Within r²SCAN+rVV10, the reaction Al(HCOO)2* + F* → Al vacancy + AlF(HCOO)2(g) at a top Al atom (originally bonded to 3 F and 3 O) on fluorinated α-Al2O3(0001), with 10.2 F per nm² (in a rebuilt form of the surface, 1.37 nm² cell) (remark: not checked against measurements; the starting site has a lower form; the surface has many rebuilt forms, and lower ones may exist) is found to have a ΔE$_{des}$ of the etch product of 5.98 eV.
The reaction MgCl* + F* → Mg vacancy + MgFCl(g) at a top Mg atom (originally bonded to 5 F) on MgF2(110) (1.58 nm² cell) was studied in ωB97M-V//r²SCAN+rVV10 (remark: not checked against measurements; a state may be metastable), where its ΔE$_{des}$ of the etch product equals 4.92 eV.
Within ωB97M-V//r²SCAN+rVV10, the reaction In(CH3)* + 2 F* → In vacancy + InF2(CH3)(g) at a top In atom (originally bonded to 3 O and 3 F) on fluorine-terminated bixbyite-type In$_2$O$_3$(111) with a F surface density of 3.4 nm⁻² (in-plane supercell area: 1.78 nm2) (remark: not checked against measurements; a state may be metastable) is found to have a ΔE$_{des}$ of the etch product of 5.04 eV.
The reaction La(C2H5)* + 2 F* → La vacancy + LaF2(C2H5)(g) at a top La atom (originally bonded to 9 F) on LaF$_3$ surface with (0001) orientation (in-plane supercell area: 1.33 nm2) was studied in rev-vdW-DF2//r²SCAN+rVV10 (remark: not checked against measurements), where its ΔE$_{des}$ of the etch product equals 5.12 eV.
Within rev-vdW-DF2//r²SCAN+rVV10, the reaction Zr(CO)* + 4 F* → Zr vacancy + ZrF4(CO)(g) at a top Zr atom (originally bonded to 6 F) on β-ZrF$_4$(100) surface (in-plane supercell area: 1.54 nm2) (remark: not checked against measurements) is found to have a ΔE$_{des}$ of the etch product of 2.65 eV.
The reaction Al(C2H5)2* + F* → Al vacancy + AlF(C2H5)2(g) at a top Al atom (originally bonded to 4 F and 2 O) on a-AlOF (rebuilt surface structure, A$_{cell}$ = 1.39 nm²) was studied in HSE06-D3(BJ)//r²SCAN+rVV10 (remark: not checked against measurements; a state may be metastable; one site of one small amorphous model), where its ΔE$_{des}$ of the etch product equals 4.20 eV.
Within r²SCAN+rVV10, the reaction Ga(N2H4)2* + 3 F* → Ga vacancy + GaF3(N2H4)2(g) at a top Ga atom (originally bonded to 3 F and 2 O) on fluorinated β-Ga$_2$O$_3$(010) with 11.6 F/nm² (in-plane supercell area: 1.37 nm2) (remark: not checked against measurements; a state may be metastable; the surface is metastable, as it has a lower form) is found to have a ΔE$_{des}$ of the etch product of 5.69 eV.
Within RPBE//r²SCAN+rVV10, the reaction Hf(NMe2)2* + 2 F* → Hf vacancy + HfF2(NMe2)2(g) at a top Hf atom (originally bonded to 6 F) on HfF$_4$ surface with (100) orientation (in-plane supercell area: 1.52 nm2) (remark: not checked against measurements; a state may be metastable) is found to have a ΔE$_{des}$ of the etch product of 0.29 eV.
Within HSE06-D3(BJ)//r²SCAN+rVV10, the reaction La(acac)3* + 3 H* (on O) → La vacancy holding 3 H + La(acac)3(g) at a top La atom (originally bonded to 6 O) on La$_2$O$_3$(0001) (hexagonal, bare surface) (in-plane supercell area: 1.20 nm2) (remark: not checked against measurements; a state may be metastable; crowded by its periodic images) is found to have a ΔE$_{des}$ of the etch product of 5.01 eV.
Within r²SCAN+rVV10, the reaction Hf(py)* + 4 F* → Hf vacancy + HfF4(py)(g) (py = pyridine) at a top Hf atom (originally bonded to 5 F and 1 O) on F-covered amorphous HfO$_2$ (6.7 F atoms/nm²) (in-plane supercell area: 1.19 nm2) (remark: not checked against measurements; a state may be metastable; one patch of a glass that a learned potential made; the surface is metastable, as it has a lower form) is found to have a ΔE$_{des}$ of the etch product of 4.47 eV.
The reaction Al(C2H5)* + 2 F* → Al vacancy + AlF2(C2H5)(g) at a top Al atom (originally bonded to 5 F) on fivefold-coordinated site on the α-AlF$_3$ (01$\bar{1}$2) surface (in-plane supercell area: 1.92 nm2) was studied in r²SCAN+rVV10 (remark: not checked against measurements; a state may be metastable), where its ΔE$_{des}$ of the etch product equals 4.94 eV.
Within ωB97M-V//r²SCAN+rVV10, the reaction Mg(THF)2* + 2 Cl* → Mg vacancy + MgCl2(THF)2(g) at a top Mg atom (originally bonded to 5 Cl) on MgCl$_2$ surface with (10$\bar{1}$4) orientation (in-plane supercell area: 1.56 nm2) (remark: not checked against measurements; a state may be metastable) is found to have a ΔE$_{des}$ of the etch product of 2.64 eV.
The reaction Ni(PMe3)* + 2 Cl* → Ni vacancy + NiCl2(PMe3)(g) at a top Ni atom (originally bonded to 5 Cl) on NiCl$_2$ surface with (10$\bar{1}$4) orientation (in-plane supercell area: 1.44 nm2) was studied in rev-vdW-DF2//r²SCAN+rVV10 (remark: not checked against measurements; a structure isn't fully relaxed; another spin state is close in energy; its electronic state is in doubt), where its ΔE$_{des}$ of the etch product equals 2.40 eV.
The reaction HfBr2* + 2 F* → Hf vacancy + HfF2Br2(g) at a top Hf atom (originally bonded to already come out onto the surface, 6.3 Å from its site, and has 6 F) on F-covered monoclinic HfO$_2$($\bar{1}$11), 18.3 F atoms/nm² (rebuilt surface structure, A$_{cell}$ = 1.31 nm²) was studied in RPBE//r²SCAN+rVV10 (remark: not checked against measurements; the surface has many rebuilt forms, and lower ones may exist; the surface is metastable, as it has a lower form), where its ΔE$_{des}$ of the etch product equals 1.13 eV.
Within r²SCAN+rVV10, the reaction Sr* + 2 F* → Sr vacancy + SrF2(g) at a top Sr atom (originally bonded to 7 F) on SrF$_2$ surface with (111) orientation (in-plane supercell area: 1.29 nm2) (remark: not checked against measurements) is found to have a ΔE$_{des}$ of the etch product of 6.80 eV.
Within ωB97M-V//r²SCAN+rVV10, the reaction Co(CH3CN)2* + 2 Cl* → Co vacancy + CoCl2(CH3CN)2(g) at a top Co atom (originally bonded to 5 Cl) on CoCl$_2$ surface with (10$\bar{1}$4) orientation (in-plane supercell area: 1.49 nm2) (remark: not checked against measurements) is found to have a ΔE$_{des}$ of the etch product of 2.89 eV.